Calculated properties

TiGeSi2N4O2 (P1) was studied in DFT-HSE06, where its calculated minimum direct band gap equals 4.154 eV.
Within DFT-PBE, Ti2SnO6 (C222) is found to have a calculated minimum direct band gap of 3.465 eV.
Within DFT-HSE06, rock-salt YbSe (Fm-3m) (+1% biaxial strain in the (001) plane) (remark: 4f levels left out) is found to have a calculated minimum direct band gap of 3.610 eV.
Within DFT-HSE06, ordered BaZr0.5Ti0.5O3 (Fm-3m) (at 5 GPa) is found to have a calculated minimum direct band gap of 3.800 eV.
Within HSE06@PBE, a sheet of Sb2Te3 is found to have a calculated minimum direct band gap of 1.137 eV.
YSc2In2N5 (Immm) was studied in rev-vdW-DF2, where its calculated minimum direct band gap equals 1.159 eV.
A free-standing 2D crystal of GeBiInTe4 was studied in HSEsol, where its calculated minimum direct band gap equals 0.999 eV.
Within DFT-HSE06, cubic perovskite LaAlO3 (-3% strain applied along the [110] axis) is found to have a calculated minimum direct band gap of 4.682 eV. As measured, unstrained LaAlO3 (perovskite, R-3c) has a band gap of 5.6 eV.
CaGa2Se4 (I-4) was studied in HSE06@PBE, where its calculated minimum direct band gap equals 3.156 eV.
BiSbO4 (Cmmm) (+1.6% strain applied along the [010] axis) was studied in GW (G0W0@PBE), where its calculated minimum direct band gap equals 2.773 eV.
Within DFT-PBEsol, SrCd2As2 (P-3m1) (in the unit cell of SrCu2As2) (remark: doubtful: the gap is so narrow that the bands may be crossed or inverted) is found to have a calculated minimum direct band gap of 0.127 eV.
Within LAK, Mg2AsCl (R3m) (-1.5% biaxial strain in the (0001) plane) is found to have a calculated minimum direct band gap of 0.346 eV.
Within HSE06@PBE, ordered In0.5Ga0.5Se (P3m1) (+1.5% strain applied along the [11-20] axis) is found to have a calculated minimum direct band gap of 0.847 eV.
YSc2Ga2N5 (R-3m) (in the unit cell of YSc2In2N5) was studied in DFT (LDA), where its calculated minimum direct band gap equals 1.557 eV.
A free-standing 2D crystal of InS (biaxial strain ε_∥ = -1%) was studied in HSE06@PBE, where its calculated minimum direct band gap equals 3.057 eV.
Within PBE+D3(BJ), a free-standing 2D crystal of GaTe is found to have a calculated minimum direct band gap of 1.912 eV.